According to r2SCAN (Freysoldt), F on a 3-fold site in a 3 nm HfO$_2$ film over a 1.45 nm SiO$_2$ interfacial layer with a −0.14 V dipole layer has an E$_{binding}$ of 0.000 eV, a log10 V$_t$ shift (mV) of -0.473, a log₁₀[J$_g$/(A/cm²)] of -4.13 and a log10 of the random telegraph noise in µV of 2.27.